Within HSE06 on r2SCAN+rVV10 geometries, planar-constrained hexagonal h-GaN with 4.17% of the cations replaced by Mg and 2.08% by Ta (stress-free, one quasi-random Ga45Mg2TaN48 cell) (remark: not checked against measurements) is found to have a VBO vs. wurtzite phase, anion-site alignment of 0.52 eV and a CBM relative to wurtzite CBM (aligned at the anions) of 0.00 eV.
Within HSE06 on r2SCAN+rVV10 geometries, zinc blende ZnO with Hf on 4.17% of the cation sites and compensating vacancies on 4.17% of the cation sites (stress-free, one quasi-random Zn44Hf2O48 cell) (remark: not checked against measurements) is found to have a VBO vs. wurtzite phase, anion-site alignment of -0.01 eV and a CBM relative to wurtzite CBM (aligned at the anions) of -0.12 eV.
rs-GaN with 4.17 cation% Mg and 4.17 cation% Sn (stress-free, one quasi-random Ga44Mg2Sn2N48 cell) was studied in HSE06 on r2SCAN+rVV10 geometries (remark: not checked against measurements), where its VBO vs. wurtzite phase, anion-site alignment equals 0.11 eV and its CBM relative to wurtzite CBM (aligned at the anions) equals -1.03 eV.
zinc blende AlN with Ga on 8.33% of the cation sites and La on 8.33% of the cation sites (stress-free, one quasi-random Al40Ga4La4N48 cell) was studied in HSE06 on r2SCAN+rVV10 geometries (remark: not checked against measurements), where its VBO vs. wurtzite phase, anion-site alignment equals -0.34 eV and its CBM relative to wurtzite CBM (aligned at the anions) equals -0.22 eV.
Si-substituted Zn0.67Mg0.33O in the rocksalt structure (cation-site occupancy: 2.08% Si, 2.08% compensating vacancies) (stress-free, one quasi-random Zn30Mg16SiO48 cell) was studied in HSE06 on r2SCAN+rVV10 geometries (remark: not checked against measurements), where its VBO vs. wurtzite phase, anion-site alignment equals -0.18 eV and its CBM relative to wurtzite CBM (aligned at the anions) equals 0.59 eV.
planar-constrained hexagonal h-AlN with 12.5% of the cations replaced by Mg and 4.17% by W (stress-free, one quasi-random Al40Mg6W2N48 cell) was studied in HSE06 on r2SCAN+rVV10 geometries (remark: not checked against measurements), where its VBO vs. wurtzite phase, anion-site alignment equals 0.49 eV and its CBM relative to wurtzite CBM (aligned at the anions) equals -0.10 eV.
Within HSE06 on r2SCAN+rVV10 geometries, Be+Sn co-substituted AlN in the zinc blende structure (cation site fractions: Be 4.17%, Sn 4.17%) (stress-free, one quasi-random Al44Be2Sn2N48 cell) (remark: not checked against measurements) is found to have a VBO vs. wurtzite phase, anion-site alignment of 0.20 eV and a CBM relative to wurtzite CBM (aligned at the anions) of -0.67 eV.
Within HSE06 on r2SCAN+rVV10 geometries, rs-GaN with 16.7 cation% Ca and 16.7 cation% Sn (stress-free, one quasi-random Ga32Ca8Sn8N48 cell) (remark: not checked against measurements) is found to have a VBO vs. wurtzite phase, anion-site alignment of -0.30 eV and a CBM relative to wurtzite CBM (aligned at the anions) of 0.18 eV.
Be+Ge co-substituted GaN in the zinc blende structure (cation site fractions: Be 16.7%, Ge 16.7%) (stress-free, one quasi-random Ga32Be8Ge8N48 cell) was studied in HSE06 on r2SCAN+rVV10 geometries (remark: not checked against measurements), where its VBO vs. wurtzite phase, anion-site alignment equals -0.34 eV and its CBM relative to wurtzite CBM (aligned at the anions) equals -0.05 eV.
Within HSE06 on r2SCAN+rVV10 geometries, planar-constrained hexagonal h-AlN with 4.17% of the cations replaced by B and 4.17% by La (stress-free, one quasi-random Al44B2La2N48 cell) (remark: not checked against measurements) is found to have a VBO vs. wurtzite phase, anion-site alignment of 0.84 eV and a CBM relative to wurtzite CBM (aligned at the anions) of -0.22 eV.